Q: What does r2SCAN meta-GGA give for Rh₂Ni₃Fe₃ in Pmmm?
A: The interband ε2 (0.5 eV) is 43, the interband ε2 (0.75 eV) is 33, the interband ε2 (1 eV) is 35, the interband ε2 (1.25 eV) is 32, the interband ε2 (1.5 eV) is 34 and the interband ε2 (2 eV) is 32.

Task: estimate the r2SCAN+rVV10 result for CaNiBi2 in P4/nmm.
Answer: interband ε2 (3 eV) 5.4 and interband ε2 (5 eV) 8.5

Q: What does r2SCAN meta-GGA give for Ca2Au4Ga3Sb in P-4m2?
A: The interband ε2 (0.5 eV) is 75, the interband ε2 (0.75 eV) is 39, the interband ε2 (1 eV) is 32, the interband ε2 (1.25 eV) is 23, the interband ε2 (1.5 eV) is 19 and the interband ε2 (2 eV) is 13.

Q: What does r2SCAN meta-GGA give for PtYGe₂ in Immm?
A: The interband ε2 (0.5 eV) is 32, the interband ε2 (0.75 eV) is 28, the interband ε2 (1 eV) is 20, the interband ε2 (1.25 eV) is 16, the interband ε2 (1.5 eV) is 19 and the interband ε2 (2 eV) is 19.

Q: What does r2SCAN meta-GGA give for FeMnHf₂ in Fm-3m?
A: The interband ε2 (0.5 eV) is 27, the interband ε2 (0.75 eV) is 36, the interband ε2 (1 eV) is 20, the interband ε2 (1.25 eV) is 15, the interband ε2 (1.5 eV) is 13 and the interband ε2 (2 eV) is 8.0.

Task: estimate the r2SCAN meta-GGA result for YTiGe in P4/nmm.
Answer: interband ε2 (3 eV) 12 and interband ε2 (5 eV) 8.2

Task: estimate the r2SCAN meta-GGA result for Pt₄Mg₇Ca₃ in C2/m.
Answer: interband ε2 (3 eV) 6.2 and interband ε2 (5 eV) 3.4

Task: estimate the r2SCAN meta-GGA result for Ga₁₂NbMg₆ in R-3.
Answer: interband ε2 (3 eV) 16 and interband ε2 (5 eV) 3.6